First-principles data

According to r2SCAN, the (100) surface plane of PbSe (#225) (15.4 Å slab, relaxed in the 1×1 cell, cut between atomic planes 3.09 Å apart, with Pb and Se outermost on both sides, for the Pb atom 0.05 Å below the outermost atom) has a z − z$_{bulk}$ (z along the outward surface normal) of -0.15 Å, an in-plane displacement from the bulk position of 0.00 Å, a QTAIM atomic charge of 0.94 e and a closest Pb-Se contact of 2.895 Å. According to PBEsol, a kink in a step parallel to the [1$\bar{1}$1] direction on the (110) facet of RuAl (#221) (unreconstructed, from the vicinal (6 5 -2) surface with kinks 8.6 Å apart and terraces 8.0 Å wide, the sort of kink that has 0.5 fewer Al atoms than the crystal and its terraces would have, for the Ru atom with 12 neighbours within 3.09 Å) has a z − z$_{bulk}$ (z along the outward normal of the vicinal surface) of 0.16 Å, an average relative bond-length change Δd/d$_{bulk}$ of 0.7 % and an occupied d-band center relative to the Fermi level of -2.25 eV. At the r2SCAN level, the (101) surface plane of TiO$_2$ (#136) (rutile-type structure, 17.4 Å slab, relaxed in the 1×1 cell, cut between atomic planes 0.97 Å apart, with O outermost on both sides, on one of the slab's two faces, for the O atom 2.47 Å below the outermost atom) (remark: may depend on the slab's thickness) shows an outward displacement relative to the bulk-terminated position, lower of 2 distinct values of -0.03 Å, an outward relaxation from the bulk-terminated position, larger of 2 distinct values of -0.02 Å, a lateral shift from the ideal bulk position, minimum of 2 distinct values of 0.02 Å, a displacement parallel to the surface from the bulk site, higher of its 2 distinct values of 0.03 Å, a QTAIM atomic charge of -1.16 e and a closest O-Ti contact of 1.818 Å. At the PBEsol level, a kink in a step parallel to the [010] direction on the (100) facet of TiN (#225) (unreconstructed, from the vicinal (13 -1 3) surface with kinks 6.3 Å apart and terraces 9.1 Å wide, the sort of kink that has 0.5 fewer N atoms than the crystal and its terraces would have, for the Ti atom with 4 neighbours within 2.53 Å) shows a z − z$_{bulk}$ (z along the outward normal of the vicinal surface) of -0.15 Å, an average relative bond-length change Δd/d$_{bulk}$ of -3.7 % and an occupied d-band center relative to the Fermi level of -3.25 eV. At the r2SCAN level, the (100) surface plane of TaP (#109) (NbAs-type structure, 16.6 Å slab, relaxed in the 1×1 cell, a cut that shares one atomic plane's atoms between the two sides, with Ta and P outermost on both sides, on one of the slab's two faces, for the P atom 1.52 Å below the outermost atom) (remark: r2SCAN probably overstates the clean faces' magnetism; the clean faces are a reconstruction, which may need heat to form) shows a z − z$_{bulk}$ (z along the outward surface normal) of 0.06 Å, an in-plane displacement from the bulk position of 0.17 Å, a QTAIM atomic charge of -1.05 e and a closest P-Ta contact of 2.472 Å. At the r2SCAN level, the (210) surface of ZrC (Fm-3m) (15.8 Å slab, relaxed in the 1×1 cell, cut between atomic planes 1.05 Å apart, with Zr and C outermost on both sides, for the outermost C atom) shows a z − z$_{bulk}$ (z along the outward surface normal) of -0.11 Å, an in-plane displacement from the bulk position of 0.14 Å, a QTAIM atomic charge of -1.80 e and a closest C-Zr contact of 2.169 Å. At the r2SCAN level, the (11$\bar{2}$0) surface plane of SiO$_2$ (#152) (α-quartz structure, 17.2 Å slab, relaxed in the 1×1 cell, a corrugated cut whose sides interlock by 1.41 Å, with O outermost on both sides, on one of the slab's two faces, for the O atom 1.34 Å below the outermost atom) (remark: may depend on the slab's thickness; the slab may have begun to change phase, so it may depend on the thickness; the clean faces are a reconstruction, which may need heat to form) shows a z − z$_{bulk}$ (z along the outward surface normal) of -0.11 Å, an in-plane displacement from the bulk position of 0.37 Å, a QTAIM atomic charge of -1.62 e and a closest O-Si contact of 1.632 Å. According to PBEsol, the [1$\bar{1}$2] step on the (110) surface of Ir (#225) (unreconstructed, one layer high, from the vicinal (5 3 -1) surface with terraces 4.4 Å wide, for the Ir atom with 8 neighbours within 3.25 Å) has a z − z$_{bulk}$ (z along the outward normal of the vicinal surface) of -0.10 Å, an average relative bond-length change Δd/d$_{bulk}$ of -1.7 % and an occupied d-band center relative to the Fermi level of -3.11 eV.